First-principles data

1. rutile ruthenium dioxide: DFT-LDA average DOS within approximately ±0.4 eV of the Fermi level 0.706 states/eV per atom